Calculated properties

- Ni7Ge3 (100) surface (C2/m): r2SCAN adsorption energy of intact H2O (r²SCAN) -0.49 eV
- TiSiS (001) surface (P4/nmm): r2SCAN adsorption energy of intact H2O (r²SCAN) -0.44 eV
- IrRu3 (0001) surface (P63/mmc): r2SCAN adsorption energy of intact H2O (r²SCAN) -0.55 eV
- Ga3Se4 (100) surface (P-43m): r2SCAN adsorption energy of intact H2O (r²SCAN) -0.69 eV
- Au2TiHf2C2 (0001) surface (R-3m): r2SCAN adsorption energy of intact H2O (r²SCAN) -0.28 eV
- Sn2Ti6Hf3C6Sb4 (0001) surface (P-31m): r2SCAN adsorption energy of intact H2O (r²SCAN) -0.11 eV
- Zr3MgN4 (100) surface (I4/mmm): r2SCAN adsorption energy of intact H2O (r²SCAN) -0.65 eV
- AlAuPd6 (010) surface (Cmcm): r2SCAN adsorption energy of intact H2O (r²SCAN) -0.46 eV
- Zr9N10 (0001) surface (R-3m): r2SCAN adsorption energy of intact H2O (r²SCAN) -0.82 eV
- Ta2Nb4AuBi (Cmcm), (010) surface: r2SCAN adsorption energy of intact H2O (r²SCAN) -0.20 eV
- Ni5Sb4O15 (0001) surface (P-3): r2SCAN adsorption energy of intact H2O (r²SCAN) -0.89 eV
- TiW2Au (P42/mmc), (001) surface: r2SCAN adsorption energy of intact H2O (r²SCAN) -1.09 eV